DFT results

With PBEsol on HSE06 geometries, we obtain for the complex formed by titanium replacing silicon and hydrogen at an interstitial site in 4H-SiC (4H polytype, charge 0, spin 1/2, on the quasi-cubic site of Si, about Cs symmetry, nucleus: Si with 4 C at 1.88 to 1.91 Å, 3.39 Å from the atom with the most spin) (remark: this charge is never the stable one; the isotropic part lacks core polarization) a ²⁹Si isotropic hyperfine coupling constant of -14.3 MHz and a ²⁹Si anisotropic hyperfine parameter b (with A∥ = a + 2b) of -0.90 MHz.